{"compound": "[Hf(C2H6O7P2)(H2O)6]²⁺ in aqueous solution", "system": "square antiprismatic, singlet, ligand bound by 2 phosphoryl O, protonated at alcohol O and phosphoryl O ×2; ligand, in any protonation state: 1-hydroxyethane-1,1-diphosphonate", "method": "ωB97M-V/SMD//B3LYP-D4 with no outer waters", "lowest Wiberg bond order from Hf to the ligand's phosphoryl O": 0.58, "highest Wiberg bond order from Hf to the ligand's phosphoryl O": 0.62, "minimum Hf–water Wiberg bond order": 0.36, "max Wiberg BO for Hf–aqua bonds": 0.41}